Compound & System & Functional & Remark & C_Q (e²qQ/h) of ¹⁷O [MHz] & Asymmetry parameter η of the electric field gradient tensor \\
\hline
a-InGaZnO4 (cooling rate 270 K/ps) & O atom (bonded to 1 In and 2 Zn at 1.87 to 2.05 Å), melt-quench model no. 6, without defects & r²SCAN & such values missed their lab check; a learned potential made the glass & 3.83 & 0.39 \\